Simulation summary

GGA-PBEsol run on K2SnCl6 (P-3m1) finished: elastic stiffness c11 = 30.15 GPa, elastic stiffness c12 = 9.91 GPa, elastic stiffness c13 = 0.61 GPa, elastic stiffness c33 = 7.51 GPa, elastic stiffness c44 = -1.74 GPa, max. Γ phonon freq. (computed cell) = 300.8 cm⁻¹
PET-OMat-S (machine-learned potential) run on NiTa (No. 123) finished: elastic stiffness c11 = 299.3 GPa, elastic stiffness c12 = 128.6 GPa, elastic stiffness c13 = 131.7 GPa, elastic stiffness c33 = 288.2 GPa, elastic stiffness c44 = 102.2 GPa
GGA-PBEsol run on PtRh2W3 (No. 156) (remark: doubtful: the cell is unstable against strain in DFT) finished: elastic stiffness c11 = 430.9 GPa, elastic stiffness c12 = 295.4 GPa, elastic stiffness c13 = 170.1 GPa, elastic stiffness c33 = 548.7 GPa, elastic stiffness c44 = -57.29 GPa
GGA-PBEsol run on AuPN2 (No. 122) (remark: doubtful: the cell is unstable against strain in DFT) finished: elastic stiffness c11 = 291.6 GPa, elastic stiffness c12 = 180.5 GPa, elastic stiffness c13 = 176.6 GPa, elastic stiffness c33 = 315.8 GPa, elastic stiffness c44 = 75.94 GPa
GGA-PBEsol run on InZn6Mg (No. 187) (remark: doubtful: the cell is unstable against strain in DFT) finished: elastic stiffness c11 = 18.05 GPa, elastic stiffness c12 = 109.7 GPa, elastic stiffness c13 = 64.50 GPa, elastic stiffness c33 = 91.08 GPa, elastic stiffness c44 = 0.03 GPa
HSE run on Ca2CuO2F2 (I4/mmm) (remark: doubtful: the cell is unstable against strain in DFT) finished: elastic stiffness c11 = 211.2 GPa, elastic stiffness c12 = 66.95 GPa, elastic stiffness c13 = 47.57 GPa, elastic stiffness c33 = 209.3 GPa, elastic stiffness c44 = -102.9 GPa
SevenNet-0 (machine-learned potential) run on AlGa2Sr4 (No. 166) finished: elastic stiffness c11 = 30.80 GPa, elastic stiffness c12 = 25.36 GPa, elastic stiffness c13 = 13.89 GPa, elastic stiffness c33 = 35.29 GPa, elastic stiffness c44 = 8.28 GPa
optB88-vdW run on PbZn3Te4 (P-43m) finished: elastic stiffness c11 = 44.20 GPa, elastic stiffness c12 = 31.10 GPa, ν_VRH = 0.477
SevenNet-0 (machine-learned potential) run on ZnRh2Ba2 (No. 166) (remark: doubtful: it relaxed to a cell whose proportions differ from the given one's by over 8%) finished: elastic stiffness c11 = 57.04 GPa, elastic stiffness c12 = 28.05 GPa, elastic stiffness c13 = 0.01 GPa, elastic stiffness c33 = -0.03 GPa, elastic stiffness c44 = -0.01 GPa
PET-OMat-S (machine-learned potential) run on GaCu4Zr (No. 216) finished: elastic stiffness c11 = 124.8 GPa, elastic stiffness c12 = 127.5 GPa, elastic stiffness c44 = 47.86 GPa, max. Γ phonon freq. (computed cell) = 325.6 cm⁻¹
GGA-PBEsol run on Cu3In2KP2 (No. 166) (remark: doubtful: the cell is unstable against strain in DFT) finished: elastic stiffness c11 = 23.23 GPa, elastic stiffness c12 = 46.94 GPa, elastic stiffness c13 = 24.32 GPa, elastic stiffness c33 = 75.99 GPa, elastic stiffness c44 = 10.23 GPa
GGA-PBEsol run on PbSrF6 (No. 166) (remark: doubtful: the cell is unstable against strain in DFT) finished: elastic stiffness c11 = 59.28 GPa, elastic stiffness c12 = 72.26 GPa, elastic stiffness c13 = 36.23 GPa, elastic stiffness c33 = 129.5 GPa, elastic stiffness c44 = 7.55 GPa
PET-MAD-S 1.6 (machine-learned potential) run on Mg2HgPb (Fm-3m) finished: elastic stiffness c11 = 46.01 GPa, elastic stiffness c12 = 44.23 GPa, elastic stiffness c44 = -7.68 GPa
GGA-PBEsol run on Zn3Zr2Nb (No. 123) (remark: doubtful: the cell is unstable against strain in DFT) finished: elastic stiffness c11 = 110.5 GPa, elastic stiffness c12 = 149.6 GPa, elastic stiffness c13 = 119.2 GPa, elastic stiffness c33 = 130.8 GPa, elastic stiffness c44 = 62.22 GPa
HSE run on Pt4Sb (No. 87) (remark: doubtful: the cell is unstable against strain in DFT) finished: elastic stiffness c11 = 263.1 GPa, elastic stiffness c12 = 255.0 GPa, elastic stiffness c13 = 164.8 GPa, elastic stiffness c33 = 237.8 GPa, elastic stiffness c44 = 4.85 GPa
GGA-PBEsol run on Ag3CoC6P6 (No. 162) (remark: doubtful: the cell is unstable against strain in DFT) finished: elastic stiffness c11 = -27.38 GPa, elastic stiffness c12 = 60.35 GPa, elastic stiffness c13 = 22.14 GPa, elastic stiffness c33 = 53.17 GPa, elastic stiffness c44 = -33.30 GPa
DFT-LDA run on CaSiAs2 (I-42d) (remark: doubtful: the cell is unstable against strain in DFT) finished: elastic stiffness c11 = 133.5 GPa, elastic stiffness c12 = 51.35 GPa, elastic stiffness c13 = 36.75 GPa, elastic stiffness c33 = 43.27 GPa, elastic stiffness c44 = 15.88 GPa
GGA-PBEsol run on GaLa4Mg (No. 123) finished: elastic stiffness c11 = 37.01 GPa, elastic stiffness c12 = 53.25 GPa, elastic stiffness c13 = 25.95 GPa, elastic stiffness c33 = 30.13 GPa, elastic stiffness c44 = 21.23 GPa, ħω_p (directional average) = 3.624 eV
DFT-LDA run on SnCd3Se4 (No. 121) (remark: doubtful: the cell is unstable against strain in DFT) finished: elastic stiffness c11 = 57.92 GPa, elastic stiffness c12 = 46.67 GPa, elastic stiffness c13 = 45.95 GPa, elastic stiffness c33 = 57.79 GPa, elastic stiffness c44 = -12.46 GPa
MACE-MPA-0 (machine-learned potential) run on MgBaO2 (No. 129) (remark: doubtful: the cell is unstable against strain in DFT) finished: elastic stiffness c11 = 87.98 GPa, elastic stiffness c12 = 152.5 GPa, elastic stiffness c13 = 37.92 GPa, elastic stiffness c33 = 150.5 GPa, elastic stiffness c44 = 35.23 GPa
PET-OMat-S (machine-learned potential) run on InPtCa2N (No. 123) finished: elastic stiffness c11 = 82.43 GPa, elastic stiffness c12 = 8.26 GPa, elastic stiffness c13 = 67.88 GPa, elastic stiffness c33 = 208.8 GPa, elastic stiffness c44 = 39.99 GPa
GGA-PBEsol run on KLi2SeCl (I4mm) (remark: doubtful: the cell is unstable against strain in DFT) finished: elastic stiffness c11 = 47.29 GPa, elastic stiffness c12 = 1.50 GPa, elastic stiffness c13 = 6.27 GPa, elastic stiffness c33 = 24.95 GPa, elastic stiffness c44 = -5.61 GPa
MACE-MPA-0 (machine-learned potential) run on Ni2PdCuGe2 (No. 99) (remark: doubtful: the cell is unstable against strain in DFT) finished: elastic stiffness c11 = 142.5 GPa, elastic stiffness c12 = 125.6 GPa, elastic stiffness c13 = 101.1 GPa, elastic stiffness c33 = 189.0 GPa, elastic stiffness c44 = -42.65 GPa
PET-OMat-S (machine-learned potential) run on CuNi2Nb (No. 123) finished: elastic stiffness c11 = 256.6 GPa, elastic stiffness c12 = 80.59 GPa, elastic stiffness c13 = 174.0 GPa, elastic stiffness c33 = 192.6 GPa, elastic stiffness c44 = 82.23 GPa
PET-OMat-S (machine-learned potential) run on Sn2Ti6O (No. 225) (remark: doubtful: the cell is unstable against strain in DFT) finished: elastic stiffness c11 = 113.8 GPa, elastic stiffness c12 = 139.5 GPa, elastic stiffness c44 = 66.86 GPa
DFT-LDA run on HgNa2Rb2As2 (No. 166) finished: elastic stiffness c11 = 29.36 GPa, elastic stiffness c12 = 11.04 GPa, elastic stiffness c13 = 13.81 GPa, elastic stiffness c33 = 53.16 GPa, elastic stiffness c44 = -0.26 GPa
MACE-MPA-0 (machine-learned potential) run on GaPdV2 (No. 123) finished: elastic stiffness c11 = 167.9 GPa, elastic stiffness c12 = 178.1 GPa, elastic stiffness c13 = 131.1 GPa, elastic stiffness c33 = 278.2 GPa, elastic stiffness c44 = 91.09 GPa
PET-OMat-S (machine-learned potential) run on Pt2Y2Te (No. 187) (remark: doubtful: the cell is unstable against strain in DFT) finished: elastic stiffness c11 = 102.0 GPa, elastic stiffness c12 = 110.9 GPa, elastic stiffness c13 = 50.27 GPa, elastic stiffness c33 = 96.41 GPa, elastic stiffness c44 = 21.14 GPa
MACE-MPA-0 (machine-learned potential) run on In2B5Sb7 (R3m) finished: elastic stiffness c11 = 110.5 GPa, elastic stiffness c12 = 52.75 GPa, elastic stiffness c13 = 37.11 GPa, elastic stiffness c33 = 73.25 GPa, elastic stiffness c44 = -17.83 GPa
vdW-DF2 run on Li2NaSeCl (No. 107) (remark: doubtful: the cell is unstable against strain in DFT) finished: elastic stiffness c11 = 51.48 GPa, elastic stiffness c12 = 3.52 GPa, elastic stiffness c13 = 5.22 GPa, elastic stiffness c33 = 25.12 GPa, elastic stiffness c44 = -8.38 GPa
PET-OMat-S (machine-learned potential) run on PdRu7 (No. 229) (remark: doubtful: the cell is unstable against strain in DFT) finished: elastic stiffness c11 = 47.32 GPa, elastic stiffness c12 = 327.9 GPa, elastic stiffness c44 = 139.7 GPa
GGA-PBEsol run on In2Sc2C (No. 166) (remark: doubtful: the cell is unstable against strain in DFT) finished: elastic stiffness c11 = 146.3 GPa, elastic stiffness c12 = 56.80 GPa, elastic stiffness c13 = 30.06 GPa, elastic stiffness c33 = 186.4 GPa, elastic stiffness c44 = -28.66 GPa